Within r²SCAN ΔSCF on r²SCAN+rVV10 geometries, an O atom (in O3; bonded to O, and to Si of the surface) of reacted O3 (turned into CH3O3 (with CH3 from the slab, on Si)) on CH3-capped (101) facet of SiO2 in the α-cristobalite phase with 4.9 Si–CH3 bonds per nm² (coverage 0.61 per nm²) (remark: its lab check passed, but had no case like this; other products may be lower) is found to have a ΔBE_initial(O 1s) vs. substrate peak of 1.62 eV.
A surface O atom (bonded to Hf, and to Cl of the adsorbate; 1.2 Å above the adsorbate-free surface's top heavy atom) beside reacted ClF3 (split into ClF (on O) and 2 × F (on Hf)) on clean monoclinic HfO2(-111) slab (coverage 0.76 per nm²) was studied in r²SCAN ΔSCF on r²SCAN+rVV10 geometries (remark: its lab check passed, but had no case like this; other products may be lower), where its ΔBE_initial(O 1s) vs. substrate peak equals 2.46 eV.